Simulation summary

Within r2SCAN+rVV10, Ir single atom on pristine 1T-phase TiS₂ monolayer, free-standing (in the ground-state configuration) is found to have a distance from the sheet's mid-plane of 1.55 Å, a Bader charge of Ir of 0.07 e, a shortest Ir-S distance of 2.29 Å and a shortest Ir-Ti distance of 2.39 Å.

The Sb solute–vacancy exchange jump into a neighboring Mo site of cubic Mo (space group Im-3m, cubic) (migration path of 2.73 Å, initial-to-final site vector (0.5, 0.5, 0.5) in crystal coordinates) was studied in r2SCAN + a wind-force scattering model (remark: this method missed its lab check; its sign is often wrong in transition metals), where its electron-wind coefficient K, the wind's effective charge times the resistivity (negative if pushed along the electron flow) (current along the jump) equals 78 μΩ cm.

Within r2SCAN, a Ga atom (bonded to 4 O; 4.00 Å from the defect) at an O vacancy (charge +2; the missing O was bonded to 1 In, 1 Ga and 2 Zn; nearest metals Zn at 2.0 Å, Ga at 2.1 Å, Zn at 2.1 Å, In at 2.9 Å and Zn at 3.1 Å) in a-InGaZnO₄ at a low density of 4.75 g/cm³ (remark: not checked against measurements; a learned potential made the glass; without the cell's charged background, about 0.2 eV higher per unit of positive charge; with the core hole its sign may differ) is found to have an initial-state Ga 1s binding-energy shift (relative to its element's mean in the defect-free film) of -0.09 eV and an initial-state Ga 1s binding-energy shift (relative to the same atom without the defect) of -0.15 eV.

Within B3LYP-D4/C-PCM, the aqueous oxidation of the Ge-Ge bond of Ge(GeH3)(OH)2-GeH3 (a cluster model of germanium) by peracetic acid with HF (+3 explicit H2O, [preassociated etchant] = 1 M, stepwise oxidation) (remark: this method missed its lab check; B3LYP-D4 and ωB97M-V disagree, so the saddle may be misplaced; ωB97M-V's barriers for Ge and SiGe are far above those from measured etch rates) is found to have a Gibbs energy rise at 25 °C (between the two points that set ωB97M-V's barrier) of 55.4 kJ/mol.

the O + W system (two neutral atoms in free space) (different orbitals for different spins, lowest state found) was studied in scalar-relativistic MP2 (remark: unlike r2SCAN's), where its net number of unpaired spins (0.8 Å apart) equals 0.00, its net number of unpaired spins (1 Å apart) equals 2, its net number of unpaired spins (1.1 Å apart) equals 2, its net number of unpaired spins (1.2 Å apart) equals 2, its net number of unpaired spins (1.3 Å apart) equals 2 and its net number of unpaired spins (1.4 Å apart) equals 2.

The reaction Si-O + HF → Si-F + H-O of one molecule with one Si-O bond in SiO₂ (amorphous, low density) (at one 1.63 Å bond picked for a low product, with the attacked Si bonded to 4 O, and the leaving O to 2 Si at an angle of 160° to the bond, with the molecule beside it, before it reacts) was studied in r2SCAN+rVV10 (remark: the glass is a bond-switching model), where its Bader charge of the attacked Si equals 3.26 e, its Bader charge of the leaving O equals -1.63 e, its Bader charge of the molecule's F equals -0.79 e and its Bader charge of the transferred H equals 0.76 e.

Within ωB97M-V//r2SCAN+rVV10, the reaction N-MoCl4* + N2H4 → N-MoCl3(NHNH2)* + HCl (co-reactant's ligand exchange; following N-H* + MoCl5 → N-MoCl4* + HCl; the grafted Mo is bonded to one N of the surface; one surface proton has also moved) on β-Si₃N₄(0001) bearing 6.0 NH₂ groups and 6.0 NH groups per nm² (1.50 nm² slab cell) (remark: r2SCAN+rVV10 missed its lab check on barriers; a lower path may exist; the saddle may be that of another motion) is found to have an activation barrier (from the adsorbed state) of 1.21 eV, a transition-state energy (relative to the separated reactants) of 0.22 eV, a reverse barrier (from an intermediate) of 0.77 eV and an overall barrier (largest rise from any state to a later one, desorption included) of 1.58 eV.

Within RPBE//r2SCAN+rVV10, the etch step *RuCl2 + *Cl → RuCl3(g) (the Ru is an adatom, and takes Cl from the terrace) on Ru(0001) with 1.0 Cl per nm² on its terrace (1.01 nm² cell) (remark: not checked against measurements; the open-shell product is less sure) is found to have a reaction energy (to the separated products) of 4.11 eV and a desorption energy of the gaseous product (from its lowest adsorbed form found) of 3.25 eV.

Within HSE06, interstitial Sc in diamond cubic Si (space group Fd-3m) (in its lowest form at each charge) (remark: the spin is unsure; a charge isn't stable at this strain) is found to have a change in formation energy at +2% biaxial strain in the (001) plane in the most favourable orientation (charge 0) of -161 meV.

The reaction Hf(OtBu)4 → Hf(OtBu)3* + OtBu* (Hf(OtBu)4 = tetrakis(tert-butoxo)hafnium) at a full inhibitor layer of trimethoxy(propyl)silane (bound by Si(nPr)(OMe)3 → SiC5H13O2* + CH2O* + ½ H2; 2.0 per nm²) on W(110) (clean surface) (1.48 nm² surface unit cell, gas-phase pressure of 10 Pa) was studied in transition-state theory on rev-vdW-DF2//r2SCAN+rVV10 (remark: not checked against measurements; from a constrained structure, not a true saddle; the final products' energy is unknown; the inhibitors move aside, over an unknown barrier; with estimated vibrations), where its log10 of the net rate per site in s⁻¹, ignoring competing reactions (150 °C) equals -52.9, its log10 of the net rate per site in s⁻¹, ignoring competing reactions (250 °C) equals -44.2 and its log10 of the net rate per site in s⁻¹, ignoring competing reactions (350 °C) equals -38.2.

Within harmonic transition-state theory on optB88-vdW//rev-vdW-DF2, the reaction Ti(NH3)F4* → TiF4* + NH3* on N/Ti-terminated TiN(100) (remark: the same calculation in rev-vdW-DF2 missed its lab check on barriers) is found to have a log10 of the forward rate constant in s⁻¹ (200 °C) of 0.2, a log10 of the forward rate constant in s⁻¹ (300 °C) of 2.4 and a log10 of the forward rate constant in s⁻¹ (400 °C) of 4.0.

Zn-Ta codoped zincblende GaN with 4.17% and 2.08% of the cations replaced, respectively (stress-free, Ga₄₅Zn₂TaN₄₈ SQS supercell, one configuration) was studied in r2SCAN+rVV10, where its mean Bader charge of Ga equals 1.65 e, its mean Bader charge of Ta equals 2.50 e, its mean Bader charge of Zn equals 1.11 e and its mean Bader charge of N equals -1.65 e.

the Σ37 (750)[001] symmetric tilt grain boundary in fcc Cu was studied in r2SCAN, where its shortest Cu-Cu distance equals 2.27 Å.

Within HSE06+rVV10 on r2SCAN+rVV10 geometries, one Ga atom on free-standing monolayer 1T-ZrS2 with one S vacancy in the upper face (remark: not checked against measurements) is found to have a barrier to pass through the sheet from where it lands (from above) of 2.22 eV and a barrier to pass through the sheet from where it lands (from below) of 2.08 eV.

the bond scission of adsorbed BHF that gives BF* and H* on iridium (211) was studied in r2SCAN+rVV10//rev-vdW-DF2 (remark: not checked against measurements), where its reaction energy (each species adsorbed separately) equals -1.85 eV.

Within r2SCAN, Al_ads on the Al/Cu-terminated (100) surface of CuAl (C2/m) (cut: ideal, termination: lowest energy, cell angle β: 125°) (remark: not checked against measurements; this ideal face wouldn't be stable in equilibrium) is found to have an effective formation energy (against the bulk, stoichiometric crystal at 300 °C) of 0.40 eV.